DFT results

Formula & Space group & Functional & Remark & ΔH$_{mix}$ relative to Mg$_2$C$_3$ (Pnnm) and Ca$_2$C$_3$ (Pnnm) [meV atom⁻¹] \\
\hline
CaMg$_3$C$_6$ & Pm & vdW-DF-cx & doubtful: it includes the strain energy of another functional's geometry & 14.8 \\